Simulation summary

Compound; Space group; Theory; Result
monoclinic LiO2; C2/m; DFT (r2SCAN); electronic permittivity 3.47
La2NSeF; P3m1; DFT (r2SCAN); "electronic permittivity 5.79; lowest optical vibration at Γ 89 cm⁻¹; highest vibration at Γ, with the longitudinal shift 592 cm⁻¹"
triclinic ScP3O8F2; P1; DFT (r2SCAN); "electronic permittivity 2.43; lowest optical vibration at Γ 69 cm⁻¹; highest vibration at Γ, with the longitudinal shift 1348 cm⁻¹"
Ba2Nb2O7; Ima2; DFT (PBEsol); "electronic permittivity 5.16; lowest optical vibration at Γ 44 cm⁻¹; highest vibration at Γ, with the longitudinal shift 822 cm⁻¹; ions' part of the static permittivity 36.6; mean frequency of the polar vibrations 110 cm⁻¹"
orthorhombic CdBeSi2O6; C222; DFT (r2SCAN); "electronic permittivity 2.66; lowest optical vibration at Γ 51 cm⁻¹; highest vibration at Γ, with the longitudinal shift 1133 cm⁻¹"
hexagonal K2NaZn3P3; P-62m; DFT (r2SCAN); "electronic permittivity 7.10; lowest optical vibration 81 cm⁻¹; highest vibration at Γ, with the longitudinal shift 382 cm⁻¹; frequency of Na in step with its own copies 104 cm⁻¹"
monoclinic TlAuCl4; C2/m; DFT (r2SCAN); electronic permittivity 4.05
PbInCl3; R3c; DFT (r2SCAN); electronic permittivity 4.82
monoclinic Na2LiAlF6; P21/c; DFT (r2SCAN); "electronic permittivity 1.90; lowest optical vibration 95 cm⁻¹; highest vibration at Γ, with the longitudinal shift 699 cm⁻¹"
KAuS; Cmcm; DFT (r2SCAN); electronic permittivity 4.55
orthorhombic NbO2F; Pmma; DFT (r2SCAN); "electronic permittivity 4.43; lowest optical vibration -85 cm⁻¹; highest vibration at Γ, with the longitudinal shift 1018 cm⁻¹; largest principal refractive index 2.36; largest principal Born charge of Nb 10.18 e"
baddeleyite-type NbON; -; DFT (r2SCAN); "electronic permittivity 9.40; lowest optical vibration at Γ 152 cm⁻¹; highest vibration at Γ, with the longitudinal shift 809 cm⁻¹; lowest polar vibration 213 cm⁻¹; static birefringence 1.60"